DD-r2SCAN run on diamond-cubic Ge (Fd-3m), Ir on Ge's site, in its lowest form at each charge finished: Ω_rel at q = 0 = -2.9 Å^3, min. slope of formation energy vs. (001) biaxial tensile strain across orientational variants of the defect, charge 0 = -17 meV/%, biaxial strain coefficient of the defect formation energy ((001) plane, tensile positive), highest value over all orientations, charge state 0 = 34 meV/%, rate of change of the formation energy with uniaxial-stress tensile strain along [110], q = 0, lowest value over orientations = -48 meV/%, dE_f/dε for uniaxial stress ∥ [110] (ε > 0 in tension, q = 0, max. over orientations) = 31 meV/%
DD-r2SCAN run on gallium arsenide, Au interstitial, in its lowest form at each charge finished: relaxation volume ΔV_rel of the +1 charge state, Fermi energy at the valence band edge = 22.8 Å^3, ΔV_rel (q = +1, EF = EC) = 41.0 Å^3, slope of defect formation energy vs. (001) biaxial tensile strain, charge state +1, Fermi level at VBM = -122 meV/%, lowest slope of formation energy vs. tensile strain among defect orientations, uniaxial stress along [110], charge +1, Fermi level at the valence band maximum = -67 meV/%, formation energy change per unit tensile strain under [110] uniaxial stress, highest value over orientations, q = +1, EF at the valence band maximum = -52 meV/%
HSE run on hexagonal lanthanum oxide, defect pair of Zr substituting for La and N substituting for O, in its lowest form at each charge (remark: an unsure charge correction; not checked against measurements) finished: relaxation volume ΔV_rel of the +3 charge state, Fermi energy at the valence band edge = 4.8 Å^3, ΔV_rel (q = +3, EF = EC) = 7.3 Å^3
HSE run on 4H-silicon carbide (P6_3mc), defect pair of a C interstitial and As substituting for Si, in its lowest form at each charge (remark: not checked against measurements) finished: relaxation volume ΔV_rel of the -1 charge state, Fermi energy at the valence band edge = 14.2 Å^3, ΔV_rel (q = -1, EF = EC) = 13.8 Å^3, slope of defect formation energy vs. (001) biaxial tensile strain, charge state -1, Fermi level at VBM = -446 meV/%, lowest slope of formation energy vs. tensile strain among defect orientations, uniaxial stress along [100], charge -1, Fermi level at the valence band maximum = -266 meV/%, formation energy change per unit tensile strain under [100] uniaxial stress, highest value over orientations, q = -1, EF at the valence band maximum = -8 meV/%
r²SCAN run on ZrSiO4 (I41/amd), Al on Si's site next to N on O's site, in its lowest form at each charge (remark: not checked against measurements) finished: relaxation volume ΔV_rel of the +3 charge state, Fermi energy at the valence band edge = 7.9 Å^3, ΔV_rel (q = +3, EF = EC) = 21.1 Å^3
r²SCAN run on aluminum nitride, defect pair of Y substituting for Al and Ti substituting for Al, in its lowest form at each charge (remark: not checked against measurements) finished: Ω_rel at q = 0 = 16.8 Å^3, slope of the defect formation energy versus biaxial strain in the (001) plane (tensile positive) for charge state 0 = -466 meV/%, rate of change of the formation energy with uniaxial-stress tensile strain along [100], q = 0, lowest value over orientations = -178 meV/%, dE_f/dε for uniaxial stress ∥ [100] (ε > 0 in tension, q = 0, max. over orientations) = -161 meV/%
HSE run on HfZrO4 (Pc), N on O's site next to Y on Zr's site, an ordered alloy, in its lowest form at each charge (remark: not checked against measurements) finished: relaxation volume ΔV_rel of the +1 charge state, Fermi energy at the valence band edge = 11.4 Å^3, ΔV_rel (q = +1, EF = EC) = 13.2 Å^3
HSE run on monoclinic hafnium oxide (P2_1/c), defect pair of Ti substituting for Hf and S substituting for O, in its lowest form at each charge (remark: not checked against measurements) finished: Ω_rel at q = 0 = 10.9 Å^3, slope of the defect formation energy versus biaxial strain in the (001) plane (tensile positive) for charge state 0 = -61 meV/%, slope of defect formation energy vs. axial tensile strain, uniaxial stress in the [100] direction, q = 0 = -29 meV/%
r²SCAN run on silicon, defect pair of the Fe interstitial and substitutional Zn, in its lowest form at each charge finished: Ω_rel at q = 0 = 5.0 Å^3, slope of the defect formation energy versus biaxial strain in the (001) plane (tensile positive) for charge state 0 = -38 meV/%, rate of change of the formation energy with uniaxial-stress tensile strain along [110], q = 0, lowest value over orientations = -37 meV/%, dE_f/dε for uniaxial stress ∥ [110] (ε > 0 in tension, q = 0, max. over orientations) = 0 meV/%
r²SCAN run on WC-type tantalum nitride, defect pair of the Ta vacancy and W substituting for Ta, in the lowest form on its migration path (remark: a rival form or path lies close; not checked against measurements) finished: relaxation volume ΔV_rel = -5.3 Å^3
DD-r2SCAN run on zinc-blende boron arsenide, defect pair of the B vacancy and Si substituting for B, in its lowest form at each charge (remark: not checked against measurements) finished: relaxation volume ΔV_rel of the -1 charge state, Fermi energy at the valence band edge = 11.1 Å^3, ΔV_rel (q = -1, EF = EC) = 12.2 Å^3, (dE_f/dε_∥)_min over orientations, (001) biaxial strain, tension positive, q = -1, EF = E_VBM = -170 meV/%, upper bound over defect orientations of the formation energy change per unit tensile biaxial strain in the (001) plane, charge -1, Fermi level at VBM = -124 meV/%, lowest slope of formation energy vs. tensile strain among defect orientations, uniaxial stress along [110], charge -1, Fermi level at the valence band maximum = -117 meV/%, formation energy change per unit tensile strain under [110] uniaxial stress, highest value over orientations, q = -1, EF at the valence band maximum = -4 meV/%
r²SCAN run on theta-Al2O3 (C2/m), interstitial In, in the lowest form on its migration path (remark: a rival form or path lies close; not checked against measurements) finished: relaxation volume ΔV_rel of the +1 charge state, Fermi energy at the valence band edge = 29.0 Å^3, ΔV_rel (q = +1, EF = EC) = 36.2 Å^3